DFT results

Q: What does r²SCAN+rVV10 give for the reaction Ru(EtCp)2 → Ru(EtCp)* + EtCp* (Ru(EtCp)2 = bis(ethylcyclopentadienyl)ruthenium) at a full inhibitor layer of aniline (bound by aniline → aniline*; 1.3 per nm²) on pristine Ir(111) (1.59 nm² cell) (remark: not checked against measurements)?
A: The reaction energy (from the separated reactants to the adsorbed products) is -2.11 eV.

Q: What does rev-vdW-DF2//r²SCAN+rVV10 give for the reaction O-[C10H23Si]* + HfCp(NMe2)3 → O-Hf(C5H5)(NMe2)2* + [C10H23Si]NMe2 (HfCp(NMe2)3 = (cyclopentadienyl)tris(dimethylamido)hafnium) at a full inhibitor layer of (dimethylamino)dimethyl(octyl)silane (bound by SiMe2(nOct)(NMe2) + H* → SiC10H23* + C2H7N; 2.8 per nm²) on OH-terminated amorphous SiO$_2$ (4.1 OH nm⁻²) (1.45 nm² cell) (remark: not checked against measurements; a spectator ligand has slipped on or left its metal; one patch of a glass that a learned potential made; the slab has a lower form)?
A: The reaction energy (from the separated reactants to the adsorbed products) is 2.45 eV.

Task: estimate the rev-vdW-DF2//r²SCAN+rVV10 result for the reaction [C4H9S]* + WOCl4 → Cl* + [C4H9S]WOCl3 at a full inhibitor layer of butanethiol (bound by BuSH → C4H9S* + ½ H2; 5.6 per nm²) on clean TiN(100) surface (1.78 nm² cell) (remark: not checked against measurements; other bonds change too; the reference layer relaxed to a lower form).
Answer: reaction energy (from the separated reactants to the separated products) 0.76 eV

Q: What does r²SCAN+rVV10 give for the reaction Si-H* + Ru(EtCp)2 → Si-Ru(EtCp)* + EtCpH (Ru(EtCp)2 = bis(ethylcyclopentadienyl)ruthenium) on (0001) face of beta-Si$_3$N$_4$ carrying 6.0 silicon-hydrogen bonds and 6.0 NH groups per square nanometre (1.50 nm² cell) (remark: not checked against measurements)?
A: The reaction energy (from the separated reactants to the adsorbed products) is 1.46 eV, the reaction energy (from the separated reactants to the separated products) is 1.99 eV and the desorption energy of the gaseous product is 0.53 eV.

Task: estimate the ωB97M-V//r²SCAN+rVV10 result for the reaction HfCl4 → HfCl3* + Cl* at a full inhibitor layer of benzoic acid (bound by PhCOOH + OH* → C7H5O2* + H2O; 5.0 per nm²), less one molecule per cell, on amorphous HfO2 with 6.7 OH per nm² (1.19 nm² cell) (remark: not checked against measurements; one patch of a glass that a learned potential made).
Answer: reaction energy (from the separated reactants to the adsorbed products) -1.17 eV

Q: What does optB88-vdW//r²SCAN+rVV10 give for the reaction C2H5O* + H2 → EtOH + H* at a full inhibitor layer of ethanol (bound by EtOH → C2H5O* + H*; 5.1 per nm²) on bare C54 TiSi$_2$(001) surface (1.57 nm² cell) (remark: r2SCAN+rVV10 missed its lab check on layers' densities and losses; other bonds change too; the reference surface relaxed to a lower form; the slab has a lower form; the surface rearranged as it relaxed)?
A: The reaction energy (from the separated reactants to the adsorbed products) is 0.50 eV, the reaction energy (from the separated reactants to the separated products) is 1.69 eV and the desorption energy of the gaseous product is 1.19 eV.

Task: estimate the rev-vdW-DF2//r²SCAN+rVV10 result for the reaction O-H* + HfCl4 → O-HfCl3* + HCl at a full inhibitor layer of butanethiol (bound by BuSH + OH* → C4H9S* + H2O; 5.8 per nm²) on hexagonal La$_2$O$_3$(0001) surface with a hydroxyl density of 10.0 OH/nm² (1.20 nm² cell) (remark: not checked against measurements; other bonds change too; the slab has a lower form; the surface has many forms, and lower ones may exist).
Answer: reaction energy (from the separated reactants to the separated products) 1.44 eV

Q: What does HSE06-D3(BJ)//r²SCAN+rVV10 give for the reaction O-H* + Ru(EtCp)(dmpd) → O-Ru(EtCp)* + Hdmpd (Ru(EtCp)(dmpd) = (2,4-dimethylpentadienyl)(ethylcyclopentadienyl)ruthenium) on OH-terminated amorphous TiO$_2$ (4.1 OH nm⁻²) (1.46 nm² cell) (remark: not checked against measurements; one patch of a glass that a learned potential made)?
A: The reaction energy (from the separated reactants to the separated products, with the surface annealed) is 0.22 eV.